DFT results

β-Ga2O3 (space group C2/m), interstitial N, neutral, 1 unpaired electron, 1e20 defects/cm³, averaged over directions by r2SCAN + T-matrix and Boltzmann transport (remark: this method missed its lab check; leaves out scattering by the defect's spin or reorientation) -> lattice thermal conductivity at 300 K (with only the defect's force-constant change, as if it had no mass) 16.6 W/(m K)
4H-SiC (space group P6₃mc, hexagonal), Mo_Si, 4H, Si(k) site, charge state +1, 1 unpaired electron, free-carrier scattering neglected, directionally averaged by r2SCAN + T-matrix and Boltzmann transport (remark: this method missed its lab check on dopants that give free carriers; the defect's scattering is probably a little low; leaves out scattering by the defect's spin or reorientation; rough, as its electronic state depends on the k-points) -> lattice thermal conductivity at 300 K (1e17 defects/cm³) 424 W/(m K), lattice thermal conductivity at 300 K (1e18 defects/cm³) 397 W/(m K), lattice thermal conductivity at 300 K (1e19 defects/cm³) 303 W/(m K), lattice thermal conductivity at 300 K (1e20 defects/cm³) 160 W/(m K)
bixbyite In₂O₃ (space group Ia-3, cubic), Mn_In, C2-symmetric In site, charge +1, 3 unpaired electrons, free-carrier scattering excluded, 1×10²⁰ defects cm⁻³ by HSE06 (partly with r2SCAN force constants) + T-matrix and Boltzmann transport (remark: the same calculation in r2SCAN missed its lab check on dopants that give free carriers; leaves out scattering by the defect's spin or reorientation) -> lattice thermal conductivity at 300 K (with only the defect's mass change) 12.5 W/(m K)